r2SCAN+U run on Zn3RuO5 (Pmma) finished: volumetric mass density = 6.18 g cm⁻³, energy relative to the most stable decomposition products = 36 meV per atom
r2SCAN+rVV10 run on SnPb₂GeTe₄ (Imma) finished: net magnetization = 0.00 μB/atom
DFT-r2SCAN run on rhodium sesquioxide (Immm) finished: net magnetization = 0.00 μB/atom
DFT-r2SCAN run on T2-Al₂MgC₂ finished: bulk elastic modulus = 143 GPa
r2SCAN+U run on CoLi₂O₃ (Fddd) finished: net magnetization = 0.00 μB/atom
r2SCAN+rVV10 run on Sn₂Cu₂O₅ (P1) finished: maximum local magnetic moment = 0.60 Bohr magnetons, magnetic polarization J = 0.04 T, magnitude of the spin polarisation P at the Fermi energy = 56 %
DFT-r2SCAN run on SnCa₂PF₃ (P4/nmm) finished: volumetric mass density = 3.76 g cm⁻³, energy relative to the most stable decomposition products = 144 meV per atom, cohesive energy Ec = 4.72 eV atom⁻¹, total density of states (TDOS) at EF = 0.23 per eV per atom
DFT-r2SCAN run on ScZr2Nb2Mn4Fe4Al2 (I-4) finished: formation energy from the elements = -0.17 eV atom⁻¹